First-principles data

We ran r2SCAN+D3(BJ) on Al₂TeSe [R3m, No. 160] and found that its hole mass (harmonic mean over directions) is 0.434 m_e.

When NaLiMg₂B₂N₄ [C222, No. 21] is calculated with BLYP, the hole mass (harmonic mean over directions) is 1.343 m_e, the shear modulus (Hill average) is 21.25 GPa, the Young's modulus (Hill average) is 58.05 GPa, the highest zone-centre vibration of the computed cell is 1672 cm⁻¹, the energy of mixing from LiMgBN2 and NaMgBN2 in the I-4m2 structure is -1.590 meV/atom and the Poisson's ratio (Hill average) is 0.366.

When AgAu₃Br₃I [Cm, No. 8] is calculated with r2SCAN+SOC (remark: doubtful), the hole mass (harmonic mean over directions) is 1.946 m_e.

We ran DFT (LDA) on Ge₂SO₃ [P2₁, No. 4] and found that its hole mass (harmonic mean over directions) is 2.529 m_e and its energy of mixing from GeO2 and GeS2 in the P41212 structure is 40.55 meV/atom.

When Sr₂AuO₂Br [R3̄m, No. 166] is calculated with hybrid DFT (HSE06) (remark: doubtful), the hole mass (harmonic mean over directions) is 6.105 m_e.

When Cs4TlCl5 [I4] is calculated with r2SCAN+SOC (remark: doubtful), the hole mass (harmonic mean over directions) is 2.261 m_e.

When KAgO2 [C2/m] is calculated with WC, the hole mass (harmonic mean over directions) is 1.673 m_e.

We ran r2SCAN+D3(BJ)+SOC on ScGa₄AlSb₆ [P3m1, No. 156] and found that its hole mass (harmonic mean over directions) is 0.141 m_e.